PBE gives Ba3PbSn4O12 (Pmm2) (remark: doubtful: it includes the strain energy of another functional's geometry) a ΔH_f of -1.96 eV/atom.
SCAN predicts that ordered Si0.5Ge0.25Sn0.25 (R3m, #160) (shear strain of +3% between the [11-20] and [0001] directions) has a calculated bandgap energy of 0.00 eV.
PBEsol predicts that Ti2NF2Cl (Pmmm) (-3% uniaxial strain along [010]) has a lattice parameter a of 3.037 Å, a cell length b of 3.778 Å, a cell parameter along the c axis of 6.741 Å, a theoretical density of 3.934 g/cm3, a mean nearest-neighbor separation of 2.036 Å and a minimum distance from F to its nearest neighbors of 1.911 Å.
PBEsol gives ordered Mg0.5Zn0.5In2O4 (F-43m, #216) a V/N of 12.7 Å^3/atom.
PBEsol gives Fe (Fm-3m, #225) (remark: doubtful) a lattice parameter a of 3.404 Å, a theoretical density of 9.408 g/cm3 and a mean nearest-neighbor separation of 2.407 Å. As measured, it has a = 3.59 Å (fcc, metastable fcc phase). As measured, Fe (cubic) has a density of 7874 kg/m³ (298 K).
PBE gives intermetallic LiRuGa2 (Fm-3m, #225) a density of states within about 0.2 eV of the Fermi energy of 0.427 states/eV per atom, an average v_F of 7.010 10⁵ m/s, a G_Hill of 43.07 GPa, an E_VRH of 114.9 GPa, an elastic modulus C11 of 135.3 GPa and an elastic modulus C12 of 105.8 GPa.
SevenNet-0 (machine-learned potential) predicts that the scandium gallium oxide ScGaO3 (R-3, #148) has an elastic modulus C44 of 75.79 GPa, a polycrystalline Poisson's ratio ν (Hill average) of 0.329, a longitudinal sound velocity v_l (polycrystalline) of 7.644 km s⁻¹, a polycrystalline shear wave velocity of 3.855 km s⁻¹ and a Debye characteristic temperature from elastic data of 578.9 K.
PBE+D3(BJ) gives NbSbBr (P3m1, #156) a calculated bandgap energy of 0.00 eV.
PBEsol gives the niobium vanadium nitride Nb3V2N5 (Amm2, #38) (+2% (100) biaxial strain, out-of-plane dimension fixed) a calculated bandgap energy of 0.00 eV.
r2SCAN0 gives the aluminum nitride AlN (P-6m2, #187) a calculated bandgap energy of 2.39 eV. When AlN (wurtzite, P63mc) is measured, the band gap is 6.23 eV (direct).
SevenNet-0 (machine-learned potential) gives ordered ScIn0.5Ga0.5O3 (R3, #146) (remark: without LO-TO splitting) a top zone-centre optical mode of 613 cm-1.
r²SCAN predicts that the strontium aluminum silicide SrAl2Si2 (P-3m1, #164) has a density of states within about 0.2 eV of the Fermi energy of 0.085 states/eV per atom.